Computed values

crystal  space group  system  method  remark  result  lab value
TlRu2Ce2  #65  -  DFT-r2SCAN  -  modulus of elasticity in shear 29 GPa; modulus of elasticity 79 GPa  -
GaZn2CuTe4  #121  -  DFT-r2SCAN  -  V/N 27.9 A^3/atom  -
Al3Co4Fe  #123  -  DFT-r2SCAN  -  formation enthalpy -0.45 eV atom⁻¹  -
CaSbO2Cl  #11  -  diffusion Monte Carlo on cohesion (with LDA's fixed nodes, against r2SCAN+rVV10)  -  DMC correction to the cohesive energy -0.14 eV atom⁻¹  -
LuVO3  Pnma  -  r2SCAN+U  -  modulus of elasticity in shear 95 GPa; modulus of elasticity 248 GPa  -
PtY2La  #62  -  DFT-r2SCAN  -  V/N 29.7 A^3/atom  -
AlCr3B4  #47  -  DFT-r2SCAN  the magnetic order is undecided  site magnetic moment (max.) 1.53 μ_B; spontaneous magnetization 0.00 T; absolute value of the spin polarization at EF 0.00 %; energy of the lowest non-ferromagnetic order relative to the ferromagnetic state -1 meV per magnetic atom  -
T2-Al2MgC2  -  -  r2SCAN+rVV10  -  formation enthalpy -0.20 eV atom⁻¹  -
Fe2BaO4  #36  -  DFT-HSE06  -  theoretical band gap 4.68 eV  -
cubic perovskite GaLaO3  -  -  DFT-r2SCAN  -  magnetization M 0.00 Bohr magnetons per atom  -
AlScCO  #166  (01-15) surface plane  DFT-r2SCAN  -  surface energy γ 1.69 J/m2  -
IrFeO4  #65  -  DFT-r2SCAN  -  formation enthalpy -1.19 eV atom⁻¹  -
Sr2Cu6P5  I4/mmm  -  the RPA on formation and cohesion (on r2SCAN's orbitals)  -  cohesive energy in the random-phase approximation 3.53 eV atom⁻¹; RPA formation energy -0.508 eV atom⁻¹  -
Hf2NbAl  Cmcm  (221) surface  DFT-r2SCAN  -  surface energy γ 2.00 J/m2  -
BeHgTe2  #122  -  r2SCAN+rVV10  -  formation enthalpy -0.30 eV atom⁻¹  -
Ti4Ta2C5  C2  no spin  DFT-r2SCAN  -  modulus of elasticity in shear 172 GPa; modulus of elasticity 416 GPa  -
Ge2TeS2  Cc  -  r2SCAN+rVV10  -  modulus of elasticity in shear 5 GPa; modulus of elasticity 11 GPa  -
GaZnGdGe2  #156  -  DFT-r2SCAN  the magnetic order is undecided  magnetization M 1.40 Bohr magnetons per atom  -
TiNiTeO6  #102  -  r2SCAN+U  -  bulk elastic modulus 198 GPa  -
Ga4Sc2Ba6O15  #13  -  DD-r2SCANH with spin-orbit coupling  -  theoretical band gap 6.26 eV  -
Hf6RuSb2  P-62m  (10-10) surface  DFT-r2SCAN  -  WF 3.93 eV  -
RaCaFe4O7  Cc  -  r2SCAN+U  -  theoretical band gap 1.73 eV  -
CaAlO(BO3)  Ccc2  -  DFT-r2SCAN  -  bulk elastic modulus 94 GPa  -
In2Sn3S7  P21/m  -  DFT-HSE06  -  V/N 23.1 A^3/atom  -
NaSbP2S6  #4  -  DFT-r2SCAN  -  V/N 23.7 A^3/atom  -
nchwaningite (Mn2SiO3(OH)2·H2O)  -  -  r2SCAN+U+rVV10  -  bulk elastic modulus 82 GPa  -
Ti3MnSe6  #148  (0001) surface plane  DFT-r2SCAN  -  surface energy γ 0.42 J/m2  -
C15 Ir2Th  -  -  DFT-r2SCAN  -  theoretical band gap 0.00 eV  band gap = 0 eV (a metal, no gap)
Nb2FeBa3O9  #164  -  r2SCAN+U  -  V/N 13.9 A^3/atom  -
H2S  #57  -  r2SCAN+D4  -  magnetization M 0.00 Bohr magnetons per atom  -
SrBaNBr  #166  -  r2SCAN+rVV10  -  magnetization M 0.00 Bohr magnetons per atom  -
SrIr2O6  P-31m  -  r2SCAN+DMFT at 600 K, paramagnetic  -  ratio of the DMFT effective mass to the band mass 1.47; γ per formula unit (DMFT) 46.4 mJ/(mol K²); instantaneous local moment from dynamical mean-field theory 1.551 μ_B; long-time μ_loc (DMFT) 0.55 μ_B; DMFT bandgap Eg in the PM phase 0.0 eV  -